Computed values

Calculations on MoF<sub>6</sub> adsorbed on (112)-oriented, Si-terminated tetragonal MoSi<sub>2</sub> after prior adsorption of 9.7 F atoms/nm² (simulation cell of 1.24 nm² in the surface plane) with rev-vdW-DF2 (remark: this method missed its lab check on clean surfaces; the surface itself rearranges; the layer rearranges into a higher form than its reference, and a lower one may exist; an adsorbed state may be short-lived; a ligand has nearly left the adsorbed molecule; may include a further rebuilding of the surface) yield a change in adsorption energy from the clean surface (positive if weaker) of 1.71 eV.
With r²SCAN-D4//ωB97X-D3(BJ), we obtain for the gas-phase protolysis Pt(MeCp)(CH3)3 + HCOOH → Pt(HCOO)(MeCp)(CH3)2 + CH4 (remark: the same calculation in ωB97M-V missed its lab check on activation energies) a transition-state enthalpy at 298 K (relative to the separated reactants, singlet path, step 2 of 2) of 124.8 kJ/mol.
With r²SCAN with semicore states, we obtain for a Zn atom (bonded to 5 O at 1.99 to 2.14 Å) in amorphous In-Ga-Zn oxide (In:Ga:Zn = 4:2:3) (defect-free, quenched sample 1) (remark: such values missed their lab check; a learned potential made the glass) a quadrupole coupling C_Q of ⁶⁷Zn of -10.1 MHz.
Calculations on Ga-doped tetragonal (P42/nmc) Hf<sub>0.75</sub>Zr<sub>0.25</sub>O<sub>2</sub> with Ga on 6.25% of cation sites and compensating vacancies on 1.56% of O sites (fully relaxed Hf<sub>23</sub>Zr<sub>7</sub>Ga<sub>2</sub>O<sub>63</sub> supercell, one special quasi-random structure) with r²SCAN+rVV10 (remark: the tetragonal cell is distorted, and is tetragonal only on average) yield an effective coordination number of Ga of 4.2, a mean bond length of Ga of 1.890 Å, an effective coordination number of Hf of 6.5, a mean bond length of Hf of 2.129 Å, an effective coordination number of Zr of 6.6 and a mean bond length of Zr of 2.147 Å.
With PBEsol on rescaled r²SCAN geometries, we obtain for an extra F atom in amorphous Ti42Si8N50 (in one cell, at the highest saddle of the easiest endless path, with nearby atoms Si 1.71, Ti 2.23, Ti 2.40, Ti 2.42 Å away, without zero-point energy) (remark: not checked against measurements; for H in metallic glasses such barriers are mostly above the measured ones; a learned potential made the glass) an activation energy of permeation (per atom, from F2 gas) of -2.24 eV.
With r2SCAN, we obtain for a Ga atom (bonded to 4 O; 3.37 Å from the defect) at interstitial H (charge -1; as H on metal; nearest metals Zn at 1.6 Å, Zn at 2.7 Å, Zn at 2.8 Å, Zn at 3.0 Å and Zn at 3.2 Å) in amorphous oxide of Ga and Zn in the atomic ratio 1:5 (remark: such values missed their lab check; a learned potential made the glass; usually not the lowest form at this charge; includes a lasting rearrangement of the glass) a quadrupole coupling C_Q of ⁷¹Ga of 15.5 MHz and a field-gradient asymmetry η of 0.53.
With HSE06, we obtain for interstitial N in β-Si3N4 (P63/m) (net spin 1 μB at charge -2 and 0 μB at charge -3, in a metastable form at charge -3) (remark: one charge is never the lowest (negative U); from an extrapolated curve; such barriers missed their lab check, and real ones can be far lower) a classical capture barrier from the configuration-coordinate curves (hole capture at charge -3) of 2.39 eV.
Calculations on the H interstitial paired with C substituting for O in monoclinic ZrO<sub>2</sub> (charge -1, on the O site with 4 Zr at 2.15 to 2.27 Å, atom: C with 1 H at 1.10 Å, 4 Zr at 2.19 to 2.26 Å and 5 O at 2.67 to 2.80 Å, part of the defect) with r²SCAN ΔSCF (remark: such values missed their lab check; less sure, as charge may have moved towards the hole) yield a core-level C 1s binding-energy shift (relative to interstitial C at charge +4) of -10.94 eV and a final-state (screening) part of the C 1s shift (relative to interstitial C at charge +4) of -1.35 eV.
Calculations on the gas-phase dissociative electron attachment e⁻ + TiCl(OEt) → Ti(OEt)⁻ + Cl with CCSD(T)//ωB97X-D3(BJ) (remark: not checked against measurements) yield a thermochemical threshold energy at 0 K of 4.56 eV.
With r²SCAN+rVV10, we obtain for a C atom (in a molecule with no bond to the surface; bonded to 2 H, O and C) of intact adsorbed EtOH on amorphous SiO<sub>2</sub> bearing 4.1 OH groups per square nanometer (coverage = 0.69/nm2) (remark: one small patch, and a learned potential made the glass; the surface is metastable, as it has a lower form) a shortest bond length C-H of 1.09 Å, a longest bond length C-H of 1.10 Å, a bond length C-O of 1.44 Å, a bond length C-C of 1.51 Å and a height above the adsorbate-free surface's top heavy atom of -0.2 Å.
Calculations on ZrO<sub>2</sub>:Ca (Pca2₁, 3.12% cation-site substitution, 1.56% of O sites vacant for charge balance) ((111) film, -3% biaxial strain, Zr<sub>31</sub>CaO<sub>63</sub> SQS cell, single domain, axis 1 = long axis, axis 3 ∥ P (fluorite reference)) with LDA (remark: not checked against measurements) yield a piezoelectric constant d33,f of a clamped film (along its normal) of -7.18 pm/V.
Calculations on As on Mo's site in 2H-MoTe2 (P63/mmc) with r²SCAN+rVV10 (remark: the spin is unsure) yield a unpaired electrons (charge +1) of 2, a unpaired electrons (charge 0) of 1, a unpaired electrons (charge -1) of 0.0, a unpaired electrons (charge -2) of 1, a local moment on the As atom (charge +1, in its PAW sphere) of 0.01 μB and a local moment on the As atom (charge 0, in its PAW sphere) of 0.00 μB.
With rev-vdW-DF2, we obtain for the reaction Ru(dmpd)2(g) + 3/2 CH3OH(g) → Ru(s) + 7 C2H4(g) + 3/2 CO(g) (dmpd: 2,4-dimethylpentadienyl) (remark: this method missed its lab check, putting depositions too far uphill) an electronic reaction energy of 4.81 eV, a reaction free energy with each gas at 1 bar (200 °C) of -0.53 eV, a reaction free energy with each gas at 1 bar (300 °C) of -1.52 eV and a reaction free energy with each gas at 1 bar (400 °C) of -2.51 eV.
With optB88-vdW//r²SCAN+rVV10, we obtain for MoOCl4 adsorbed on (0001)-oriented 4H-SiC whose topmost Si atoms each carry one OH (lateral cell area: 0.98 nm²) (remark: not checked against measurements; an electron probably moves on adsorption; on the hexagonally stacked one of this polytype's two terraces) a molecular adsorption energy (negative if bound) of -0.69 eV.
Calculations on the reaction Ti(N(CH3)2)2* + H* → Ti(N(CH3)2)* + HN(CH3)2* on Si-terminated C49-TiSi2(021) (axes a < c < b) with r²SCAN+rVV10//rev-vdW-DF2 (remark: the same calculation in rev-vdW-DF2 missed its lab check; the saddle is only one stage's, and another may be higher; DFT didn't follow the whole path) yield an activation barrier from the separately adsorbed reactants of 1.64 eV.
With r²SCAN-D4//ωB97X-D3(BJ), we obtain for the gas-phase protolysis Rh(C2H4)2Cp + N2H4 → Rh(NH2NH)(C2H4)2 + CpH (remark: the same calculation in ωB97M-V missed its lab check on transition metals' reaction enthalpies) a reaction enthalpy at 298 K of 110.4 kJ/mol.